* N_O-H complex near the a-Al₂O₃/a-InGaZn₄O₇ interface, 0.3 Å into the amorphous Al2O3 from interface 1: hybrid DFT (HSE06) (remark: one site in one model; a metastable level; this method missed its lab check) ε(-1/-2) − E_VBM, a-InGaZn₄O₇ 2.08 eV
* vacant O site near the boundary between non-crystalline HfO₂ and non-crystalline InGaZn₄O₇, 1.8 Å into the amorphous InGaZn4O7 from interface 1: hybrid DFT (HSE06) (remark: one site in one model; one charge is only metastable; the glass itself may hold the carrier; a lower structure may be missing; this method missed its lab check) ε(+2/0) − E_VBM, a-InGaZn₄O₇ 3.13 eV